Simulation summary

With r2SCAN+rVV10, we obtain for a neutral gallium-on-indium antisite (Ga_In) (site 5 of 5) in In5GaP3As3 (Pm, no. 6) (pure-element reservoirs, 24-atom supercell) a defect formation enthalpy ΔHf of 0.02 eV.
With r2SCAN, we obtain for a neutral Bi interstitial in CaLa2Bi9 (P4/mmm) (24-atom cell, from the pure elements) a defect formation enthalpy ΔHf of 1.42 eV.
With r2SCAN+rVV10, we obtain for a neutral antimony vacancy (V_Sb) (site 1 of 4) in Ge2Sb4STe7 (Cm, no. 8) (pure-element reservoirs, 42-atom supercell) (remark: doubtful: it includes the strain energy of another functional's geometry) a defect formation enthalpy ΔHf of 1.40 eV.
With PBEsol, we obtain for a neutral silicon vacancy (V_Si) (next to 6 Ti) in Ti5MoC4Si2 (P3m1, no. 156) (pure-element reservoirs, 48-atom supercell) a defect formation enthalpy ΔHf of 2.57 eV.
With PET-OMat-S (machine-learned potential), we obtain for a neutral tungsten-on-gallium antisite (W_Ga) in WGa4 (Im-3m, no. 229) (25-atom supercell, W-rich conditions) a defect formation enthalpy ΔHf of 3.54 eV.
With optB88-vdW, we obtain for a neutral sulfur vacancy (V_S) (site 3 of 3) in NbW3S3Se5 (Pm, no. 6) (pure-element reservoirs, 24-atom supercell) (remark: doubtful: it includes the strain energy of another functional's geometry) a defect formation enthalpy ΔHf of 3.68 eV.
With optB88-vdW, we obtain for a neutral oxygen vacancy (V_O) (site 1 of 2) in CdIn2SnO6 (R3, no. 146) (pure-element reservoirs, 30-atom supercell) (remark: doubtful: it includes the strain energy of another functional's geometry) a defect formation enthalpy ΔHf of 3.81 eV.
With PBEsol, we obtain for a neutral magnesium-on-gallium antisite (Mg_Ga) (8-fold site) in MgRu4FeGa2 (P4/mmm, no. 123) (pure-element reservoirs, 32-atom supercell) (remark: not the ground state) a defect formation enthalpy ΔHf of 1.49 eV.
Calculations on a neutral titanium vacancy (Vac_Ti) in Ti2VO6 (P4_2/mnm, no. 136) (pure-element reservoirs, 36-atom supercell) with PBEsol yield a defect formation enthalpy ΔHf of 6.76 eV.
Calculations on a neutral mercury vacancy (V_Hg) (next to 1 Se and 3 Te) in Cd2Hg4Se3Te3 (Cm, no. 8) (pure-element reservoirs, 36-atom supercell) with LDA (remark: doubtful: it includes the strain energy of another functional's geometry) yield a defect formation enthalpy ΔHf of 2.36 eV.
With SOGGA11, we obtain for a neutral Mo vacancy (site 1 of 3) in NbMo11Al4 (I-42m) (32-atom cell, from the pure elements) (remark: doubtful: it includes the strain energy of another functional's geometry) a defect formation enthalpy ΔHf of 3.18 eV.
With HSE06, we obtain for a neutral magnesium vacancy (V_Mg) (site 1 of 2) in Mg3La4 (Cmmm, no. 65) (28-atom supercell, Mg-rich conditions) (remark: doubtful: it includes the strain energy of another functional's geometry) a defect formation enthalpy ΔHf of 0.84 eV.
Calculations on a neutral tin vacancy (V_Sn) in SnCr2Te4 (I4_1/amd, no. 141) (pure-element reservoirs, 28-atom supercell) with r2SCAN yield a defect formation enthalpy ΔHf of -0.19 eV.
Calculations on a neutral C interstitial in Au10Zn2Bi (P-1) (26-atom cell, from the pure elements) with PET-MAD-S 1.6 (machine-learned potential) yield a defect formation enthalpy ΔHf of 3.34 eV.
With r2SCAN+rVV10, we obtain for a neutral palladium vacancy (V_Pd) in CoPdSi (P4/nmm, no. 129) (pure-element reservoirs, 24-atom supercell) a defect formation enthalpy ΔHf of 2.25 eV.
Calculations on a neutral Mn-on-V antisite (14-fold site) in V3WMn4 (Pmmm) (32-atom cell, from the pure elements) with PBEsol yield a defect formation enthalpy ΔHf of 0.77 eV.
Calculations on a neutral native tellurium interstitial (Te_i) in MgZn7SeTe7 (Cm, no. 8) (pure-element reservoirs, 32-atom supercell) with OFR2 (remark: doubtful: it includes the strain energy of another functional's geometry) yield a defect formation enthalpy ΔHf of 2.28 eV.
Calculations on a neutral hydrogen interstitial defect (H_i) in Zn2CdTe3 (Cmc2_1, no. 36) (pure-element reservoirs, 36-atom supercell) with vdW-DF2 (remark: doubtful: it includes the strain energy of another functional's geometry) yield a defect formation enthalpy ΔHf of 2.26 eV.
With MACE-MPA-0 (machine-learned potential), we obtain for a neutral hydrogen interstitial defect (H_i) in Ba3Mg2Al7 (C2/m, no. 12) (pure-element reservoirs, 36-atom supercell) a defect formation enthalpy ΔHf of -0.13 eV.
With MACE-MPA-0 (machine-learned potential), we obtain for a neutral Ag vacancy in LaScAgGa (F-43m) (32-atom cell, from the pure elements) a defect formation enthalpy ΔHf of 0.76 eV.
With optB88-vdW, we obtain for a neutral nitrogen interstitial defect (N_i) in PtPd5 (C2/m, no. 12) (36-atom supercell, Pt-rich conditions) (remark: doubtful: it includes the strain energy of another functional's geometry) a defect formation enthalpy ΔHf of 1.91 eV.
With MS-B86bl, we obtain for a neutral oxygen interstitial defect (O_i) in HfZrTaS6 (P312, no. 149) (pure-element reservoirs, 27-atom supercell) (remark: doubtful: it includes the strain energy of another functional's geometry) a defect formation enthalpy ΔHf of -1.14 eV.
With r2SCAN, we obtain for a neutral titanium vacancy (V_Ti) (site 1 of 3) in Ti5Ru4Zn (P4/mmm, no. 123) (pure-element reservoirs, 40-atom supercell) (remark: doubtful) a defect formation enthalpy ΔHf of 4.26 eV.
With PBEsol, we obtain for a neutral zinc vacancy (V_Zn) (site 1 of 3) in FeIr3Zn2 (Cmmm, no. 65) (pure-element reservoirs, 36-atom supercell) a defect formation enthalpy ΔHf of 2.30 eV.
Calculations on a neutral ruthenium vacancy (V_Ru) in RuSn (Pm-3m, no. 221) (32-atom supercell, Sn-rich conditions) with SevenNet-l3i5 (machine-learned potential) yield a defect formation enthalpy ΔHf of -0.45 eV.
With r2SCAN+D4, we obtain for a neutral gallium vacancy (V_Ga) (next to 3 P and 1 Sb) in InGa4P4Sb (Imm2, no. 44) (pure-element reservoirs, 30-atom supercell) a defect formation enthalpy ΔHf of 1.83 eV.
With r2SCAN, we obtain for a neutral hafnium vacancy (V_Hf) (12-fold site) in Hf5Se4 (I4/m, no. 87) (27-atom supercell, Hf-rich conditions) a defect formation enthalpy ΔHf of 1.27 eV.
Calculations on a neutral gallium vacancy (V_Ga) (site 2 of 6) in Ga6PSb5 (Pm, no. 6) (pure-element reservoirs, 24-atom supercell) with r2SCAN yield a defect formation enthalpy ΔHf of 2.79 eV.
With HSE06, we obtain for a neutral niobium vacancy (V_Nb) (site 1 of 4) in TaNb7N5 (Amm2, no. 38) (pure-element reservoirs, 26-atom supercell) (remark: doubtful: it includes the strain energy of another functional's geometry) a defect formation enthalpy ΔHf of 2.82 eV.
Calculations on a neutral yttrium vacancy (V_Y) (5-fold site) in Y8NSe3S3 (R-3m, no. 166) (pure-element reservoirs, 30-atom supercell) with HSE06 (remark: doubtful: it includes the strain energy of another functional's geometry) yield a defect formation enthalpy ΔHf of 1.70 eV.
With LDA, we obtain for a neutral iron vacancy (V_Fe) in MgFePO5 (P1, no. 1) (pure-element reservoirs, 32-atom supercell) (remark: doubtful: it includes the strain energy of another functional's geometry) a defect formation enthalpy ΔHf of 4.00 eV.
Calculations on a neutral niobium-on-palladium antisite (Nb_Pd) (site 1 of 5) in NbPd14Al (P4/mmm, no. 123) (pure-element reservoirs, 32-atom supercell) with HSE06 (remark: doubtful: it includes the strain energy of another functional's geometry) yield a defect formation enthalpy ΔHf of -2.69 eV.